Task: estimate the LAK on r2SCAN geometries result for an O atom (neighbours Ga at 1.86 Å (which has 4 O), Zn at 2.03 Å (4 O), In at 2.14 Å (5 O), In at 2.38 Å (5 O); 2.5 Å from the defect) at interstitial H (charge -1; as H on metal; nearest metals In at 1.8 Å, In at 2.0 Å, In at 3.3 Å, Zn at 3.4 Å and Ga at 3.4 Å) in a-InGaZnO4 at a low density of 5.53 g/cm³ (remark: such values missed their lab check; a learned potential made the glass; usually not the lowest form at this charge).
Answer: quadrupole coupling C_Q of ¹⁷O 3.61 MHz and field-gradient asymmetry η 0.32